Relaxed structures from a DFT study of the Ga vacancy at the P core of the 30° Shockley partial in GaP (F-43m)

They can include metastable forms and reference structures, such as a clean host or a free molecule. Learned potentials proposed many of the starting structures, and made any amorphous part.

The defect in the dipole's cell (Ga287P288, charge -1, net moment 2 μB), relaxed in r2SCAN:
575
Lattice="20.6184 -18.908 0.9328 19.5518 18.908 -0.8187 0 0 15.4207" pbc="T T T"
P 12.015 9.043 -0.35
Ga 27.621 9.839 -0.271
P 16.524 5.888 -0.179
Ga 25.436 6.675 -0.195
P 18.738 9.03 -0.157
P 25.411 9.034 -0.198
Ga 14.259 9.819 -0.227
P 14.289 12.187 -0.2
P 21.061 2.741 -0.066
Ga 16.578 3.528 -0.112
Ga 23.278 3.529 -0.092
P 23.219 5.888 -0.145
Ga 18.756 6.669 -0.145
Ga 20.967 9.815 -0.15
P 20.977 12.176 -0.115
Ga 16.532 12.968 -0.126
Ga 23.2 12.965 -0.14
P 23.233 15.324 -0.068
Ga 21.164 0.382 0.049
P 16.599 15.33 -0.042
Ga 18.843 16.132 -0.016
P 18.949 -0.401 0.075
Ga 14.546 0.379 0.098
P 16.877 -3.542 0.218
Ga 25.825 -2.747 0.23
P 12.362 -0.391 0.195
Ga 12.469 -2.755 0.333
P 30.428 -3.449 0.387
Ga 10.314 -6.035 0.469
Ga 30.41 -5.836 0.478
P 10.343 -3.721 0.476
P 8.072 -6.728 0.576
Ga 5.892 -2.781 0.694
Ga 32.697 -2.702 0.826
P 5.962 -0.41 0.83
Ga 3.805 0.422 0.941
P 39.653 -0.408 1.062
Ga 37.448 0.395 1.12
P 32.871 -0.356 1.229
P 4.067 2.774 1.153
Ga 6.34 3.537 1.215
P 6.388 5.903 1.313
Ga 33.164 3.604 1.443
P 10.904 2.623 1.514
P 33.199 5.954 1.48
Ga 8.645 6.655 1.49
P 9.48 -0.427 1.581
P 30.952 2.887 1.609
P 13.132 5.843 1.645
Ga 28.756 6.733 1.612
P 28.742 9.079 1.635
Ga 10.894 9.855 1.553
Ga 13.141 3.443 1.711
P 26.557 5.903 1.723
Ga 15.375 6.646 1.732
P 15.375 9.019 1.712
Ga 24.308 9.827 1.738
P 17.708 2.74 1.838
P 24.401 2.746 1.839
Ga 19.932 3.525 1.849
Ga 26.61 3.54 1.776
P 19.879 5.886 1.79
Ga 22.104 6.673 1.783
P 22.084 9.035 1.773
Ga 17.614 9.808 1.767
P 17.637 12.174 1.803
P 24.317 12.19 1.768
Ga 19.87 12.965 1.822
P 28.887 -0.391 1.881
Ga 24.527 0.387 1.937
P 19.928 15.328 1.903
Ga 22.159 16.129 1.886
P 22.315 -0.404 1.975
Ga 17.822 0.383 2
P 18.014 -16.143 2.122
Ga 20.238 -15.346 2.09
P 20.229 -3.544 2.114
Ga 15.755 -2.754 2.145
Ga 22.451 -2.761 2.112
P 15.613 -0.4 2.061
P 20.298 -12.984 2.166
Ga 15.863 -12.18 2.225
Ga 22.53 -12.199 2.174
P 22.55 -9.836 2.204
Ga 24.787 -9.054 2.244
Ga 18.087 -9.042 2.208
P 18.064 -6.685 2.195
P 24.778 -6.69 2.22
Ga 20.286 -5.902 2.176
P 26.973 -3.536 2.198
Ga 29.205 -2.71 2.238
Ga 30.941 0.628 2.241
P 15.866 -9.825 2.251
Ga 13.607 -5.897 2.277
Ga 27.014 -5.898 2.287
P 13.554 -3.546 2.265
Ga 9.265 -2.739 2.317
P 29.28 -9.867 2.386
Ga 11.417 -9.064 2.377
P 11.403 -6.717 2.409
P 31.535 -6.669 2.44
Ga 6.986 -5.917 2.517
Ga 33.788 -5.914 2.65
P 7.037 -3.555 2.563
Ga 7.347 0.375 2.603
P 33.843 -3.55 2.735
Ga 36.109 -2.779 2.826
P 2.751 -0.409 2.861
Ga 0.551 0.402 2.918
P 36.343 -0.419 3.029
Ga 34.149 0.362 3.127
P 7.499 2.704 3.129
P 34.249 2.754 3.327
Ga 9.799 3.369 3.427
P 9.78 5.795 3.433
Ga 32.095 6.725 3.427
Ga 29.884 3.696 3.548
P 29.856 6.02 3.54
Ga 12.006 6.642 3.547
P 12.013 9.03 3.503
Ga 14.254 9.817 3.628
Ga 27.631 9.843 3.579
P 14.311 2.699 3.683
P 27.724 2.757 3.696
Ga 16.543 3.502 3.739
P 16.512 5.87 3.675
P 23.225 5.89 3.707
Ga 18.745 6.66 3.708
Ga 25.442 6.684 3.656
P 18.737 9.025 3.696
P 25.416 9.042 3.655
Ga 20.967 9.816 3.703
P 14.279 12.189 3.657
P 20.986 12.18 3.736
Ga 16.522 12.966 3.732
Ga 23.214 12.975 3.71
Ga 27.799 0.374 3.825
P 21.066 2.742 3.784
Ga 23.28 3.529 3.76
P 16.581 15.329 3.822
P 23.277 15.339 3.78
Ga 18.822 16.128 3.842
P 12.105 -0.446 3.929
P 18.989 -0.404 3.913
P 25.602 -0.405 3.903
Ga 14.328 0.326 3.943
Ga 21.194 0.384 3.892
P 21.338 -16.138 4.011
Ga 23.579 -15.343 4.021
Ga 19.102 -2.76 4.032
Ga 16.905 -15.348 4.067
P 16.961 -12.984 4.136
P 23.643 -12.981 4.104
Ga 19.184 -12.195 4.102
P 19.198 -9.833 4.132
Ga 21.426 -9.049 4.128
P 21.409 -6.688 4.112
Ga 16.947 -5.901 4.125
Ga 23.64 -5.908 4.133
P 16.892 -3.547 4.067
P 23.585 -3.549 4.062
Ga 25.814 -2.756 4.092
Ga 25.888 -12.204 4.164
P 25.916 -9.834 4.184
Ga 14.757 -9.045 4.19
P 14.734 -6.695 4.186
P 28.172 -6.668 4.24
P 30.442 -3.445 4.237
Ga 12.46 -2.706 4.215
P 12.544 -9.842 4.272
Ga 28.162 -9.049 4.287
Ga 10.261 -5.876 4.321
Ga 30.414 -5.835 4.33
P 10.238 -3.496 4.335
P 8.066 -6.712 4.431
Ga 5.962 -2.773 4.532
P 6.229 -0.41 4.609
Ga 32.734 -2.734 4.668
Ga 3.975 0.394 4.744
Ga 31.01 0.624 4.723
P 39.588 -0.409 4.93
Ga 37.387 0.398 5.002
P 4.096 2.758 4.998
P 33.062 -0.413 5.074
Ga 6.357 3.523 5.053
P 6.397 5.893 5.155
Ga 33.185 3.61 5.278
P 33.206 5.957 5.335
Ga 8.654 6.638 5.325
P 30.987 2.87 5.426
Ga 10.895 9.853 5.404
P 10.942 2.626 5.479
P 13.144 5.863 5.507
Ga 28.751 6.74 5.491
P 28.739 9.082 5.496
Ga 13.172 3.486 5.574
Ga 26.601 3.544 5.612
P 19.877 5.883 5.642
P 26.551 5.906 5.578
Ga 15.383 6.657 5.586
Ga 22.101 6.666 5.634
P 15.381 9.026 5.565
P 22.076 9.025 5.627
Ga 17.618 9.811 5.62
Ga 24.297 9.809 5.593
P 24.292 12.164 5.628
P 29.063 -0.341 5.727
P 17.711 2.738 5.683
P 24.393 2.746 5.694
Ga 19.933 3.522 5.698
P 17.642 12.175 5.653
Ga 19.875 12.967 5.671
P 19.934 15.33 5.746
Ga 22.165 16.137 5.721
P 15.647 -0.411 5.824
P 22.294 -0.406 5.844
Ga 17.847 0.38 5.813
Ga 24.496 0.386 5.816
Ga 20.227 -15.343 5.947
P 18 -16.141 5.981
P 20.292 -12.981 6.022
Ga 22.524 -12.191 6.03
Ga 20.284 -5.902 6.035
P 20.225 -3.545 5.974
P 26.994 -3.518 6.05
Ga 15.773 -2.761 5.991
Ga 22.447 -2.762 5.97
Ga 11.249 0.284 5.984
Ga 15.868 -12.178 6.079
P 15.867 -9.823 6.111
P 22.549 -9.829 6.058
Ga 18.087 -9.042 6.066
Ga 24.788 -9.047 6.1
P 18.062 -6.685 6.055
P 24.784 -6.681 6.075
Ga 13.62 -5.932 6.125
Ga 27.024 -5.886 6.14
P 13.587 -3.591 6.082
Ga 29.234 -2.678 6.086
P 29.284 -9.879 6.232
Ga 11.416 -9.072 6.198
P 11.406 -6.727 6.196
P 31.532 -6.671 6.295
Ga 6.954 -5.964 6.381
Ga 9.17 -2.881 6.376
Ga 33.783 -5.913 6.514
P 6.958 -3.62 6.458
P 33.83 -3.548 6.612
P 2.78 -0.4 6.643
Ga 36.092 -2.768 6.693
Ga 0.574 0.401 6.721
Ga 7.109 0.395 6.675
P 36.274 -0.403 6.925
Ga 34.062 0.42 7.048
P 7.466 2.731 7.005
P 9.186 -0.593 7.064
P 34.236 2.786 7.194
Ga 9.769 3.444 7.311
P 9.767 5.835 7.3
Ga 32.087 6.729 7.281
Ga 29.89 3.593 7.383
P 29.87 5.951 7.386
Ga 12.008 6.659 7.404
P 12.015 9.041 7.359
Ga 27.62 9.833 7.437
P 14.363 2.731 7.541
P 27.706 2.773 7.541
P 16.527 5.89 7.53
Ga 25.435 6.672 7.514
P 25.409 9.029 7.511
Ga 14.26 9.819 7.482
P 14.288 12.187 7.509
Ga 27.875 0.42 7.619
P 21.06 2.74 7.64
Ga 16.584 3.53 7.592
Ga 23.277 3.527 7.617
P 23.217 5.886 7.564
Ga 18.757 6.669 7.563
P 18.738 9.03 7.552
Ga 20.965 9.813 7.559
P 20.971 12.174 7.594
Ga 16.532 12.968 7.582
Ga 23.193 12.96 7.567
P 23.218 15.319 7.64
P 25.66 -0.393 7.73
P 16.598 15.33 7.667
Ga 18.841 16.132 7.692
P 18.956 -0.402 7.775
Ga 14.624 0.381 7.767
Ga 21.169 0.381 7.756
P 21.344 -16.14 7.855
Ga 16.904 -15.344 7.929
Ga 23.585 -15.346 7.862
P 23.646 -12.984 7.949
P 16.886 -3.546 7.929
P 23.593 -3.542 7.915
Ga 19.098 -2.758 7.892
Ga 25.824 -2.746 7.939
P 12.474 -0.451 7.878
P 16.96 -12.98 7.995
Ga 19.183 -12.193 7.959
Ga 25.893 -12.212 8.01
P 19.2 -9.832 7.988
P 25.917 -9.84 8.035
Ga 21.428 -9.046 7.984
P 21.413 -6.686 7.967
Ga 16.94 -5.903 7.984
Ga 23.645 -5.902 7.987
Ga 12.504 -2.81 8.012
P 12.525 -9.824 8.128
Ga 14.748 -9.051 8.052
Ga 28.162 -9.057 8.135
P 14.725 -6.699 8.053
P 28.17 -6.674 8.092
P 30.428 -3.45 8.096
Ga 10.319 -6.054 8.168
Ga 30.41 -5.838 8.186
P 10.351 -3.743 8.175
P 8.071 -6.736 8.284
Ga 5.873 -2.789 8.397
Ga 32.698 -2.703 8.535
P 5.917 -0.412 8.525
Ga 3.771 0.422 8.635
P 39.652 -0.407 8.768
Ga 37.447 0.394 8.828
P 32.873 -0.356 8.94
P 4.062 2.772 8.862
Ga 6.336 3.539 8.919
P 6.385 5.904 9.021
Ga 33.164 3.605 9.154
P 33.198 5.954 9.191
Ga 8.642 6.659 9.19
P 9.22 -0.604 9.329
P 10.982 2.695 9.316
P 30.952 2.887 9.32
Ga 28.756 6.731 9.322
P 28.742 9.076 9.344
Ga 10.895 9.858 9.261
Ga 13.21 3.522 9.428
P 13.158 5.888 9.359
P 26.556 5.901 9.434
Ga 15.396 6.672 9.442
P 15.385 9.037 9.423
Ga 24.3 9.812 9.448
P 17.717 2.744 9.547
P 24.399 2.746 9.548
Ga 26.609 3.539 9.486
P 19.88 5.886 9.5
Ga 22.103 6.669 9.493
P 22.078 9.028 9.483
Ga 17.621 9.818 9.477
P 17.639 12.181 9.513
P 24.297 12.169 9.477
Ga 19.871 12.968 9.532
P 28.887 -0.39 9.592
Ga 24.526 0.387 9.648
Ga 19.939 3.527 9.558
P 19.924 15.33 9.613
Ga 22.152 16.13 9.595
P 22.313 -0.404 9.688
Ga 11.309 0.374 9.712
Ga 17.857 0.388 9.708
P 18.013 -16.144 9.832
Ga 20.236 -15.346 9.798
P 20.231 -3.543 9.827
Ga 22.453 -2.76 9.824
P 15.651 -0.401 9.755
P 20.297 -12.984 9.875
Ga 15.863 -12.181 9.939
Ga 22.528 -12.198 9.882
P 22.55 -9.835 9.912
Ga 18.087 -9.043 9.921
P 18.065 -6.685 9.909
P 24.777 -6.689 9.929
Ga 20.288 -5.902 9.889
P 26.973 -3.535 9.906
Ga 15.776 -2.758 9.857
Ga 29.206 -2.71 9.947
P 15.866 -9.826 9.969
Ga 24.786 -9.052 9.951
Ga 13.613 -5.919 9.991
Ga 27.015 -5.897 9.993
P 13.574 -3.563 9.962
Ga 9.199 -2.888 10.025
Ga 30.942 0.628 9.951
P 29.28 -9.865 10.091
Ga 11.418 -9.072 10.087
P 11.404 -6.724 10.118
P 31.535 -6.667 10.149
Ga 6.961 -5.957 10.225
P 6.98 -3.607 10.274
Ga 7.224 0.388 10.334
Ga 33.789 -5.912 10.359
P 33.844 -3.549 10.445
Ga 36.111 -2.778 10.537
P 2.74 -0.408 10.57
Ga 0.543 0.402 10.627
P 36.346 -0.419 10.74
Ga 34.151 0.362 10.838
P 7.498 2.712 10.835
P 34.25 2.754 11.038
Ga 32.095 6.726 11.14
Ga 9.781 3.449 11.167
P 9.77 5.841 11.15
P 12.015 9.043 11.216
Ga 29.884 3.697 11.259
P 29.856 6.021 11.252
Ga 12.011 6.661 11.261
Ga 14.258 9.826 11.339
Ga 27.632 9.838 11.29
P 14.344 2.741 11.405
P 27.724 2.758 11.407
P 16.524 5.887 11.387
P 23.225 5.89 11.419
Ga 18.756 6.669 11.421
Ga 25.443 6.683 11.367
P 18.74 9.031 11.407
P 25.416 9.04 11.365
Ga 20.969 9.817 11.415
P 14.281 12.195 11.368
P 20.984 12.181 11.448
Ga 16.525 12.97 11.444
Ga 23.21 12.971 11.422
Ga 27.799 0.374 11.536
P 21.067 2.743 11.496
Ga 16.579 3.525 11.455
Ga 23.282 3.529 11.471
P 16.583 15.332 11.534
P 23.265 15.336 11.492
P 18.989 -0.402 11.636
P 25.602 -0.405 11.614
Ga 21.197 0.385 11.609
Ga 18.824 16.13 11.555
P 21.334 -16.138 11.719
Ga 23.573 -15.341 11.727
Ga 19.108 -2.758 11.747
Ga 14.469 0.39 11.65
Ga 16.906 -15.35 11.778
P 16.963 -12.985 11.848
P 23.64 -12.98 11.812
Ga 19.185 -12.196 11.813
P 19.199 -9.834 11.843
Ga 21.427 -9.049 11.838
P 21.411 -6.689 11.823
Ga 16.949 -5.902 11.839
Ga 23.642 -5.908 11.844
P 16.896 -3.546 11.784
P 23.586 -3.549 11.773
Ga 25.816 -2.756 11.802
P 12.231 -0.405 11.76
Ga 25.884 -12.198 11.87
P 25.915 -9.83 11.892
Ga 14.755 -9.043 11.908
P 14.733 -6.687 11.908
P 28.172 -6.663 11.947
P 30.443 -3.444 11.947
Ga 12.44 -2.759 11.872
P 12.543 -9.839 11.986
Ga 28.159 -9.041 11.99
Ga 10.264 -5.893 12.033
Ga 30.415 -5.833 12.039
P 10.224 -3.507 12.046
P 8.064 -6.717 12.14
Ga 5.946 -2.786 12.249
P 6.194 -0.419 12.338
Ga 32.735 -2.733 12.378
Ga 31.011 0.624 12.433
Ga 3.952 0.396 12.459
P 39.593 -0.408 12.647
Ga 37.391 0.396 12.715
P 4.088 2.761 12.704
P 33.063 -0.412 12.785
Ga 6.345 3.534 12.76
P 6.391 5.903 12.861
Ga 33.185 3.609 12.989
P 33.207 5.958 13.047
Ga 8.637 6.677 13.033
P 30.988 2.871 13.136
Ga 10.895 9.861 13.116
P 10.925 2.691 13.187
P 13.146 5.874 13.219
Ga 28.752 6.742 13.203
P 28.741 9.086 13.21
Ga 13.179 3.501 13.298
Ga 26.602 3.545 13.323
P 26.552 5.907 13.29
Ga 15.387 6.664 13.299
Ga 22.104 6.668 13.346
P 15.382 9.031 13.277
P 22.078 9.028 13.339
Ga 17.62 9.814 13.332
Ga 24.299 9.811 13.304
P 24.295 12.167 13.339
P 29.064 -0.341 13.437
P 17.718 2.744 13.402
P 24.394 2.747 13.406
Ga 19.941 3.526 13.413
P 19.88 5.885 13.355
P 17.644 12.177 13.365
Ga 19.877 12.969 13.384
Ga 22.168 16.137 13.439
Ga 17.847 0.388 13.541
Ga 24.497 0.387 13.529
P 19.937 15.332 13.46
P 15.635 -0.402 13.571
P 22.294 -0.406 13.559
P 18.001 -16.142 13.692
Ga 20.228 -15.344 13.659
P 20.294 -12.982 13.733
Ga 22.525 -12.192 13.741
Ga 20.287 -5.903 13.746
P 20.227 -3.545 13.687
Ga 15.769 -2.756 13.7
Ga 22.449 -2.762 13.683
Ga 15.868 -12.178 13.791
P 15.868 -9.822 13.824
P 22.551 -9.829 13.769
Ga 18.089 -9.042 13.777
Ga 24.789 -9.046 13.811
P 18.064 -6.685 13.768
P 24.785 -6.681 13.785
Ga 13.608 -5.901 13.839
P 13.561 -3.536 13.794
P 26.996 -3.518 13.761
Ga 29.235 -2.678 13.796
Ga 11.151 0.385 13.751
P 29.278 -9.853 13.941
Ga 11.417 -9.066 13.914
P 11.403 -6.717 13.916
Ga 27.025 -5.885 13.851
P 31.533 -6.664 14.007
Ga 6.958 -5.961 14.092
Ga 9.173 -2.861 14.096
Ga 33.784 -5.91 14.226
P 6.965 -3.616 14.167
P 33.831 -3.545 14.324
Ga 36.094 -2.767 14.405
P 2.791 -0.4 14.371
Ga 0.582 0.401 14.441
Ga 7.106 0.415 14.385
P 36.275 -0.403 14.637
P 7.456 2.751 14.704
P 9.175 -0.571 14.759
Ga 34.063 0.42 14.759
P 34.238 2.786 14.904
Ga 9.744 3.497 15.034
P 9.754 5.877 14.995
Ga 32.087 6.731 14.992
Ga 29.891 3.594 15.094
P 29.871 5.953 15.098
Ga 12.003 6.661 15.118
Ga 27.876 0.42 15.329
P 14.357 2.729 15.255
P 27.707 2.774 15.252
P 25.662 -0.393 15.441
P 21.346 -16.14 15.567
Ga 16.905 -15.345 15.64
Ga 23.586 -15.346 15.575
P 23.595 -3.543 15.626
Ga 19.091 -2.757 15.601
P 16.962 -12.982 15.705
P 23.647 -12.984 15.661
Ga 19.185 -12.194 15.67
Ga 25.893 -12.211 15.723
P 19.202 -9.833 15.699
P 25.917 -9.839 15.748
Ga 21.43 -9.047 15.695
P 21.415 -6.687 15.678
Ga 16.937 -5.898 15.693
Ga 23.646 -5.903 15.698
P 12.525 -9.821 15.84
Ga 14.745 -9.04 15.759
P 14.719 -6.683 15.759
P 28.169 -6.67 15.806
Ga 28.16 -9.051 15.851
